First-principles data

* non-crystalline In–Ga–Zn oxide with [In]:[Ga]:[Zn] = 2:1:1, O atom (bonded to 2 In and 1 Ga; 3.02 Å from the defect) at interstitial H (charge -1; as a hydroxyl; nearest metals Zn at 2.4 Å, Zn at 2.4 Å, Ga at 2.8 Å, In at 2.9 Å and Ga at 3.0 Å): r²SCAN (remark: such values missed their lab check; a learned potential made the glass; it may ionize in a larger cell; metals trap two of the electrons, and in HSE06 such forms are almost never as stable as charge +1) ¹⁷O quadrupole coupling constant (C_Q) 5.42 MHz, electric field gradient asymmetry parameter 0.23
* the reaction Ru(cymene)(tmm)* → Ru(cyclo[C(C(CH3)2)CHCHC(CH3)CHCH])(tmm)* + H* on Ru(0001) precovered with 5.0 O per nm², 1.59 nm² cell, cymene: p-cymene, tmm: trimethylenemethane: r²SCAN+rVV10//rev-vdW-DF2 (remark: the same calculation in rev-vdW-DF2 missed its lab check on clean surfaces' barriers; any barrier to entering the layer is left out) E$_{TS}$ − E(gas-phase reactant) -1.37 eV
* wurtzite AlN in P63mc, Fe on Al's site, charge +1, spin 2, about C3v symmetry, nucleus: Al with 4 N at 1.87 to 1.95 Å, 3.12 Å from the atom with the most spin, mean of 3 alike: HSE aluminum-27 nuclear quadrupole coupling eQV_zz/h 6.66 MHz, asymmetry parameter η 0.55, integrated spin magnetization in the atom's Voronoi volume 0.008 electrons, site-projected net spin of s character (PAW sphere) 0.002 electrons, PAW-sphere p spin population of the atom 0.005 electrons
* zinc-blende SiGe in F-43m, interstitial W, an ordered alloy, in the lowest form on its migration path: HSE (remark: not checked against measurements) principal value of the isotropic elastic dipole tensor, P, for q = 0 (positive = expansive) 2.3 eV
* borophosphosilicate glass with three B and two P to 14 Si (modelled as Si28B6P4O75), reaction P-O + HCl → P-Cl + H-O of one molecule with one P-O bond, at one 1.57 Å bond picked as typical, with the attacked P bonded to 4 O, and the leaving O to 1 P and 1 Si at an angle of 123° to the bond, before the molecule comes: r²SCAN+rVV10 (remark: the glass is a bond-switching model) Bader charge on the attacked P atom 3.77 e, Bader charge on the leaving O atom -1.59 e
* aqueous conversion of [Mg(H3SiO4)(OH)(H2O)4] (octahedral, singlet, ligand bound by 1 O, protonated at O ×3) to [Mg(H3SiO4)(OH)(H2O)3] (trigonal bipyramidal, singlet, ligand bound by 1 O, protonated at O ×3), balanced by liquid water; ligand, in any protonation state: silicate: ωB97M-V/SMD//B3LYP-D4 with no outer waters (remark: not checked against measurements) ΔG°(25 °C) 1.4 kJ/mol
* insertion reaction RuCl₂(CO)₃ + SiF₂ → Ru(SiClF₂)Cl(CO)₃ in the gas phase: ωB97M-V//ωB97X-D3(BJ) (remark: this method missed its lab check on transition metals' reaction enthalpies) ΔH$_{rxn}$ at 298 K -278.6 kJ/mol, reaction Gibbs energy Δ$_{r}$G at 100 °C and 1 bar -211.8 kJ/mol, reaction Gibbs energy Δ$_{r}$G at 200 °C and 1 bar -193.3 kJ/mol, reaction Gibbs energy Δ$_{r}$G at 300 °C and 1 bar -174.8 kJ/mol, reaction Gibbs energy Δ$_{r}$G at 400 °C and 1 bar -156.4 kJ/mol
* 4H-silicon carbide, vanadium substituting for Si complexed with a C-site vacancy, 4H polytype, charge 0, spin 1/2, on the hexagonal site of C and the hexagonal site of Si, about Cs symmetry, nucleus: V with 3 C at 2.05 Å, part of the defect and with the most spin: DD-PBE0 on HSE06 geometries (remark: transition-metal guests' couplings missed their lab check; the orbital term is left out, and may be large) isotropic ⁵¹V hyperfine coupling constant -66.4 MHz, dipolar ⁵¹V hyperfine coupling T (A∥ = a$_{iso}$ + 2T) -43.3 MHz
* the reaction SiH4* → SiH3* + H* on Si-terminated CoSi2(111) precovered with 0.7 iPr-dad per nm², 1.49 nm² cell, iPr-dad: 1,4-diisopropyl-1,4-diazabutadiene: harmonic transition-state theory on rev-vdW-DF2 (remark: this method missed its lab check on clean surfaces' barriers; DFT didn't follow the whole path) base-10 logarithm of the forward reaction rate constant in s⁻¹ at 200 °C 7.7, base-10 logarithm of the forward reaction rate constant in s⁻¹ at 300 °C 8.4, base-10 logarithm of the forward reaction rate constant in s⁻¹ at 400 °C 8.9, log10 of the reverse rate constant in s⁻¹ at 300 °C, per site at unit coverages 0.9, base-10 logarithm of the reaction probability per incident gas molecule at 300 °C, if not blocked by the layer -3.2
* non-crystalline In–Ga–Zn oxide with [In]:[Ga]:[Zn] = 2:3:1, Ga atom (bonded to 5 O at 1.83 to 2.22 Å), pristine, quenched model 3: LAK on r²SCAN geometries (remark: such values missed their lab check; a learned potential made the glass) C_Q (e²qQ/h) of ⁷¹Ga -18.7 MHz
* H-H bond scission in adsorbed H$_{2}$ to give 2 H* on Mo(110) precovered by 6.2 I nm⁻², in-plane cell area 1.12 nm²: r²SCAN+rVV10//rev-vdW-DF2 (remark: not checked against measurements) ΔE$_{rxn}$ (species adsorbed separately) -1.19 eV
* OH-terminated amorphous InGaZnO$_{4}$ (6.9 OH nm⁻²), band of the Ga-O stretch of OH bonded to Ga (the lower in wavenumber of 2 such; one mode per cell) at the reacting site before the step O-H* + O-AlCl2* → (O)2AlCl* + HCl (earlier: AlCl3 monomer binds at O-H and loses Cl as HCl), in-plane cell area of 1.2 nm²: r²SCAN+rVV10 (remark: such values missed their lab check in r2SCAN+rVV10; one small patch, and a learned potential made the glass; other bonds also changed, which the equation doesn't show) harmonic frequency 628 cm^-1
* polar orthorhombic (Pca21) HfO2 with Be on 3.12% of the cation sites and compensating vacancies on 1.56% of the O sites, (001) film at 0% biaxial strain, one quasi-random Hf31BeO63 cell, lowest unconstrained path found for polarization reversal in 32 formula units: r²SCAN (remark: not checked against measurements) energy barrier for polarization reversal 49.9 meV per formula unit
* amorphous In-Ga oxide (In:Ga = 2:1), Ga atom (bonded to 4 O at 1.82 to 2.00 Å), defect-free, quenched sample 6: LAK on r²SCAN geometries (remark: such values missed their lab check; a learned potential made the glass) C_Q (e²qQ/h) of ⁷¹Ga -32.1 MHz
* non-crystalline In–Ga–Zn oxide with [In]:[Ga]:[Zn] = 2:1:3, O atom (neighbours Ga at 1.85 Å (which has 3 O), Zn at 2.01 Å (4 O), In at 2.33 Å (5 O), In at 2.46 Å (6 O); 2.61 Å from the defect) at an O vacancy holding one H (charge -1; as H on metal; the missing O was bonded to 1 Ga and 3 Zn; nearest metals Ga at 1.8 Å, Zn at 1.9 Å, Zn at 2.5 Å, Zn at 2.9 Å and Zn at 3.3 Å): r²SCAN (remark: not checked against measurements; a learned potential made the glass; it may ionize in a larger cell; metals trap two of the electrons, and in HSE06 such forms are almost never as stable as charge +1; without the cell's charged background, about 0.2 eV higher per unit of positive charge; with the core hole its sign may differ) initial-state oxygen 1s core-electron binding energy minus its mean value in the film without defects 0.28 eV, initial-state O 1s core-level shift (CLS) from the same atom's binding energy in the pristine structure 0.32 eV
* adsorbed Ni(CH$_{2}$CHCH$_{2}$)$_{2}$ on NiSi(111) (mixed Ni/Si termination, CH$_{2}$CHCH$_{2}$ precoverage 1.7 nm⁻²), in-plane cell area 1.16 nm²: rev-vdW-DF2 (remark: the layer rearranges into a higher form than its reference, and a lower one may exist) shortest Ni–Si bond length between adsorbate and surface 2.20 Å, shortest Ni(adsorbate)–Ni(surface) bond length 2.65 Å, shortest C–Si bond length between adsorbate and surface 1.95 Å, longest intra-adsorbate Ni-C bond length 2.23 Å, r$_{max}$(C–C), adsorbate-internal bonds 1.52 Å
* NbAl3 in I4/mmm, D022 structure, in shear on (110) along [1-11], other stresses relaxed: RPBE τ$_{true}$(γ = 21%) 13.7 GPa, τ$_{true}$(γ = 22.5%) 13.8 GPa, τ$_{true}$(γ = 24.5%) 13.6 GPa, τ$_{true}$(γ = 28%) 2.14 GPa
* non-crystalline In–Ga–Zn oxide with [In]:[Ga]:[Zn] = 1:4:1, O atom (neighbours Ga at 1.84 Å (which has 4 O), Ga at 1.92 Å (5 O), In at 2.15 Å (4 O); 5.39 Å from the defect) at an O vacancy holding one H (charge 0; as H on metal; the missing O was bonded to 3 Ga and 1 Zn; nearest metals Ga at 1.7 Å, Ga at 1.9 Å, Ga at 2.5 Å, Zn at 2.7 Å and Ga at 3.6 Å): LAK on r²SCAN geometries (remark: a learned potential made the glass; it may ionize in a larger cell; this form is never the stable one in HSE06) spin-up minus spin-down s-electron count in the atomic PAW sphere 0.009 electrons, atomic p spin population (PAW sphere) 0.082 electrons
* MoN in Pnma, O migration by the interstitial mechanism, at rest O takes a site of N and pushes that atom out: r²SCAN+rVV10 on rescaled r²SCAN geometries (remark: not checked against measurements; the lowest interstitial has a host atom off its site, which may take a high barrier to reach; in the undisturbed crystal it would dissolve less, bind to vacancies much more strongly and perhaps move faster; the small cell strains the saddle, raising its energy; one hop wasn't confirmed by a DFT saddle, so a barrier may be higher; a lower path may have been missed; reaching this path from the most stable site may cost more) migration energy for three-dimensional diffusion excluding zero-point energy 3.17 eV, ZPE-corrected 3D migration barrier (ZPE from r2SCAN) 3.20 eV
* non-crystalline In–Ga–Zn oxide with [In]:[Ga]:[Zn] = 1:3:6, Ga atom (with a share of the trapped electrons; neighbours O at 1.88, 1.92 and 1.93 Å; nearest metal Zn at 2.51 Å; 1.66 Å from the defect) at an O vacancy holding one H (charge -1; as H on metal; the missing O was bonded to 1 In, 1 Ga and 2 Zn; nearest metals Zn at 1.5 Å, Ga at 1.7 Å, Zn at 2.0 Å, In at 2.6 Å and Ga at 3.5 Å): HSE06 on r²SCAN geometries (remark: such values missed their lab check; a learned potential made the glass; metals trap two of the electrons, and in HSE06 such forms are almost never as stable as charge +1) C_Q (e²qQ/h) of ⁷¹Ga -21.9 MHz, electric field gradient asymmetry parameter 0.81
* one Ne atom on free-standing pristine monolayer InSe: HSE06-D3(BJ) on r²SCAN+rVV10 geometries (remark: r2SCAN+rVV10 missed its lab check on the few such cases measured; partly strain, at r2SCAN+rVV10's lattice constant) energy of the penetration transition state with respect to the free gas 2.43 eV, translocation barrier measured from the physisorption minimum 2.48 eV, energy barrier from the in-pore well to the highest point of the permeation path 1.45 eV
* amorphous Ga-Zn-O with Ga:Zn = 5:1, O atom (neighbours Ga at 1.82 Å (which has 4 O), Ga at 1.94 Å (4 O), Ga at 1.94 Å (5 O); H at 2.29 Å; 2.29 Å from the defect) at an O vacancy with one H 2.2 Å away (charge -1; as H on metal; the missing O was bonded to 2 Ga and 1 Zn; the metals nearest to the vacant site are Ga at 1.4 Å, Ga at 1.6 Å, Zn at 2.4 Å, Ga at 2.7 Å and Zn at 3.1 Å): r²SCAN (remark: such values missed their lab check; a learned potential made the glass; metals trap two of the electrons) ¹⁷O quadrupole coupling constant (C_Q) 5.45 MHz, electric field gradient asymmetry parameter 0.38
* low quartz (silica), $\mathrm{B_{Si}}$-$\mathrm{N_{O}}$ pair, minimum-energy configuration at every charge state: HSE (remark: the supercell may bias an open shell's anisotropy; not checked against measurements) formation energy relative to the unstrained crystal at -1.5% hydrostatic volume strain, charge -1, Fermi energy at the valence band edge -37 meV, formation energy relative to the unstrained crystal at +1.5% hydrostatic volume strain, charge -1, Fermi energy at the valence band edge 34 meV, change in defect formation energy at -2% biaxial strain in the (001) plane for charge state -1, with the Fermi level at the VBM -65 meV, change in defect formation energy at +2% biaxial strain in the (001) plane for charge state -1, with the Fermi level at the VBM 49 meV, formation energy at -1% strain under [100] uniaxial stress relative to the unstrained crystal, charge state -1, energetically most favourable orientation, Fermi level at the valence band maximum -31 meV, formation energy at +1% strain under [100] uniaxial stress relative to the unstrained crystal, charge state -1, energetically most favourable orientation, Fermi level at the valence band maximum -13 meV
* a single Pt adatom at an A step (with a square microfacet) of Cu(111): transition-state theory on RPBE with r²SCAN+rVV10's prefactor (remark: the same calculation in r2SCAN+rVV10 missed its lab check on barriers; the adatom is metastable, as it's lower once it enters or rearranges the surface; the prefactor is assumed, and may be tenfold off) per-path rate constant for interlayer exchange down the step at 25 °C 8.1e+09 s⁻¹, per-path rate constant for interlayer exchange down the step at 100 °C 2.3e+10 s⁻¹